Computed values

Within LAK on r²SCAN geometries, an O atom (neighbours Zn at 1.86 Å (which has 3 O), Zn at 1.95 Å (4 O), In at 2.05 Å (5 O); 2.68 Å from the defect) at interstitial H (charge 0; as H on metal; nearest metals Zn at 1.6 Å, In at 2.1 Å, Zn at 3.2 Å, In at 3.5 Å and Ga at 3.6 Å) in low-density amorphous InGaZnO4 (4.75 g/cm³) (remark: a learned potential made the glass; the structure isn't a minimum in HSE06; this form is never the stable one in HSE06) is found to have an integrated s spin density within the atom's PAW sphere of 0.004 electrons and a p-projected spin density integrated over the atomic PAW sphere of 0.135 electrons.
An H atom (neighbours Ga at 1.77 Å (which has 4 O), Ga at 1.94 Å (4 O); nearest O at 1.54 and 2.28 Å) at interstitial H (charge 0; as H on metal; nearest metals Ga at 1.8 Å, Ga at 1.9 Å, Ga at 2.4 Å, Ga at 2.9 Å and Ga at 3.0 Å) in amorphous form of Ga2O3 was studied in r2SCAN meta-GGA (remark: a learned potential made the glass; the structure isn't a minimum in HSE06; this form is never the stable one in HSE06), where its integrated s spin density within the atom's PAW sphere equals 0.211 electrons.
Within LAK on r²SCAN geometries, an O atom (neighbours Ga at 1.87 Å (which has 3 O), In at 2.07 Å (4 O), In at 2.17 Å (5 O); 2.15 Å from the defect) at an O vacancy (charge +1; the missing O was bonded to 2 In and 1 Ga; nearest metals Ga at 1.9 Å, In at 2.2 Å, In at 2.6 Å, In at 3.5 Å and In at 3.7 Å) in amorphous 3:1:1 indium-gallium-zinc oxide (remark: a learned potential made the glass; it may ionize in a larger cell; this form is never the stable one in HSE06) is found to have an integrated s spin density within the atom's PAW sphere of 0.012 electrons and a p-projected spin density integrated over the atomic PAW sphere of 0.037 electrons.
Within LAK on r²SCAN geometries, a Ga atom (neighbours O at 1.82, 1.84 and 1.86 Å; nearest metal Ga at 3.04 Å; 1.7 Å from the defect) at an O vacancy (charge +1; the missing O was bonded to 3 Ga; nearest metals Ga at 1.7 Å, Ga at 1.8 Å, Ga at 1.9 Å, Zn at 3.5 Å and Zn at 3.5 Å) in amorphous 1:3:2 indium-gallium-zinc oxide (remark: a learned potential made the glass; this form is never the stable one in HSE06) is found to have an integrated s spin density within the atom's PAW sphere of 0.027 electrons, a p-projected spin density integrated over the atomic PAW sphere of 0.041 electrons and a net spin of d character in the atom's projector augmented-wave sphere of 0.013 electrons.
An In atom (neighbours O at 2.07, 2.10, 2.21, 2.21 and 2.21 Å; nearest metal Ga at 3.01 Å; 4.43 Å from the defect) at an O vacancy (charge +1; the missing O was bonded to 1 Ga and 3 Zn; nearest metals Zn at 1.7 Å, Zn at 1.7 Å, Zn at 2.5 Å, Ga at 2.8 Å and Zn at 3.1 Å) in amorphous 1:3:6 indium-gallium-zinc oxide was studied in HSE06 on r²SCAN geometries (remark: a learned potential made the glass; this form is never the stable one in HSE06), where its integrated s spin density within the atom's PAW sphere equals 0.001 electrons, its p-projected spin density integrated over the atomic PAW sphere equals 0.000 electrons and its net spin of d character in the atom's projector augmented-wave sphere equals 0.000 electrons.
An O atom (neighbours Zn at 1.83 Å (which has 3 O), Zn at 1.89 Å (4 O), Zn at 1.94 Å (4 O), Zn at 2.25 Å (5 O); 2.66 Å from the defect) at interstitial H (charge 0; as H on metal; nearest metals Zn at 1.7 Å, Zn at 1.8 Å, Zn at 3.0 Å, Zn at 3.1 Å and Zn at 3.3 Å) in a-Ga-Zn-O (cation ratio Ga:Zn = 1:5) was studied in r2SCAN meta-GGA (remark: a learned potential made the glass; this form is never the stable one in HSE06), where its integrated s spin density within the atom's PAW sphere equals 0.003 electrons and its p-projected spin density integrated over the atomic PAW sphere equals 0.128 electrons.
Within LAK on r²SCAN geometries, a Zn atom (neighbours O at 1.89, 1.90, 1.93 and 2.10 Å; nearest metal Ga at 3.06 Å; 4.76 Å from the defect) at an O vacancy (charge +1; the missing O was bonded to 1 In, 1 Ga and 1 Zn; nearest metals In at 1.9 Å, Zn at 2.0 Å, Ga at 2.6 Å, Ga at 3.7 Å and Ga at 3.9 Å) in amorphous 1:2:1 indium-gallium-zinc oxide (remark: a learned potential made the glass; this form is never the stable one in HSE06) is found to have an integrated s spin density within the atom's PAW sphere of 0.001 electrons, a p-projected spin density integrated over the atomic PAW sphere of 0.002 electrons and a net spin of d character in the atom's projector augmented-wave sphere of 0.003 electrons.
A Zn atom (neighbours O at 1.95, 2.00, 2.06 and 2.23 Å; nearest metal Zn at 2.73 Å; 1.96 Å from the defect) at an O vacancy (charge +1; the missing O was bonded to 1 Ga and 2 Zn; nearest metals Zn at 1.6 Å, Zn at 2.0 Å, Ga at 2.8 Å, Ga at 3.2 Å and Ga at 3.4 Å) in a-Ga-Zn-O (cation ratio Ga:Zn = 1:1) was studied in LAK on r²SCAN geometries (remark: a learned potential made the glass; this form is never the stable one in HSE06), where its integrated s spin density within the atom's PAW sphere equals 0.024 electrons, its p-projected spin density integrated over the atomic PAW sphere equals 0.031 electrons and its net spin of d character in the atom's projector augmented-wave sphere equals 0.015 electrons.
An O atom (neighbours Zn at 1.94 Å (which has 4 O), Zn at 1.96 Å (3 O), In at 2.20 Å (5 O), Zn at 2.21 Å (5 O); 2.81 Å from the defect) at an O vacancy (charge +1; the missing O was bonded to 1 In and 3 Zn; nearest metals Zn at 1.9 Å, Zn at 2.0 Å, Zn at 2.1 Å, In at 2.2 Å and Zn at 3.1 Å) in a-In-Zn-O (cation ratio In:Zn = 1:3) was studied in LAK on r²SCAN geometries (remark: a learned potential made the glass; it may ionize in a larger cell; this form is never the stable one in HSE06), where its integrated s spin density within the atom's PAW sphere equals 0.005 electrons and its p-projected spin density integrated over the atomic PAW sphere equals 0.056 electrons.